- Si(111) surface with every top-layer atom capped by a single H, recoil ejection of SiH from the surface, single trajectory, recoil energy 8.74 eV, whole SiH group kicked along the outward surface normal, 3 Si–Si bonds to the surface, group's Si atom 1.50 Å below the topmost atom, 1.15 nm² cell, 0 K: r2SCAN molecular dynamics increase in potential energy at t = 110.43 fs 7.59 eV